DFT results

Crystal & System & Theory & Remark & Result \\
\hline
a-InGaZnO$_{4}$ obtained at a quenching rate of 270 K ps⁻¹ & O atom (bonded to 1 In, 2 Ga and 1 Zn at 1.92 to 2.23 Å), defect-free, quenched sample 1 & HSE06 on r²SCAN geometries & such values missed their lab check; a learned potential made the glass & ¹⁷O NMR quadrupolar coupling parameter C_Q -2.55 MHz \\
a-In–Ga–Zn–O with cation ratio In:Ga:Zn = 2:2:1 & O atom (bonded to 3 Ga and 1 Zn; 3.76 Å from the defect) at interstitial H (charge -1; as H on metal; nearest metals In at 1.9 Å, In at 2.0 Å, Ga at 2.8 Å, Ga at 3.0 Å and In at 3.3 Å) & LAK on r²SCAN geometries & such values missed their lab check; a learned potential made the glass; usually not the lowest form at this charge; the sign means little, as η is near 1 & ¹⁷O NMR quadrupolar coupling parameter C_Q 1.80 MHz \\
a-In–Ga–Zn–O with cation ratio In:Ga:Zn = 2:1:2 & O atom (bonded to 2 In, 1 Ga and 1 Zn at 1.88 to 2.23 Å), defect-free, quenched sample 3 & r2SCAN meta-GGA & such values missed their lab check; a learned potential made the glass & ¹⁷O NMR quadrupolar coupling parameter C_Q 4.44 MHz; asymmetry parameter of the nuclear quadrupole interaction 0.56 \\
amorphous In-Ga oxide (In:Ga = 3:1) & O atom (bonded to 4 In at 2.13 to 2.18 Å), defect-free, quenched sample 1 & LAK on r²SCAN geometries & such values missed their lab check; a learned potential made the glass; the sign means little, as η is near 1 & ¹⁷O NMR quadrupolar coupling parameter C_Q -1.93 MHz \\